First-principles data

Task: estimate the r2SCAN linear response, mean field result for Cr3AlFe4O12 [R32, rhombohedral].
Answer: T_N^MFA (linear response) 1227 K

Task: estimate the PBE result for Bi2Ag3K2Cs [R-3m, rhombohedral].
Answer: crystallographic density Dx 5.61 g/cm3, energy relative to the most stable decomposition products -15 meV/atom and atomisation energy per atom 2.18 eV/atom